Calculated properties

1. FrCdP (P4/nmm), (101)-oriented surface, 8.0 Å thick film: r2SCAN+rVV10 (remark: doubtful: it includes the strain energy of another functional's geometry) surface formation energy 0.52 J/m²
2. NbMo$_2$ (I4/mmm), (110)-oriented surface, 13.4 Å thick film: LDA (remark: doubtful: it includes the strain energy of another functional's geometry) surface formation energy 3.04 J/m²